tetragonal LaNi2GeAs [P4/nmm] was studied in r2SCAN meta-GGA, where its quadrupole coupling size (Ge) equals 51.3 MHz, its highest NQR line (Ge) equals 8.56 MHz, its field gradient Vzz (As) equals 3.30 ×10²¹ V/m², its field gradient's asymmetry (As) equals 0.00, its quadrupole coupling size (As) equals 24.8 MHz and its highest NQR line (As) equals 12.4 MHz.

trigonal Cs3Ca2MgCl9 [P-3m1] was studied in r2SCAN+rVV10, where its quadrupole coupling size (Mg) equals 0.188 MHz and its highest NQR line (Mg) equals 0.056 MHz.

Within r2SCAN meta-GGA, tetragonal Mg2Au3In [P4/mmm] is found to have a quadrupole coupling size (In) of 87.9 MHz and a highest NQR line (In) of 14.6 MHz.

MgRuCuGa [Pmmm] was studied in r2SCAN meta-GGA, where its quadrupole coupling size (Ru) equals 16.1 MHz, its highest NQR line (Ru) equals 4.40 MHz, its field gradient Vzz (Cu) equals 5.17 ×10²¹ V/m², its field gradient's asymmetry (Cu) equals 0.26, its quadrupole coupling size (Cu) equals 27.5 MHz and its highest NQR line (Cu) equals 13.9 MHz.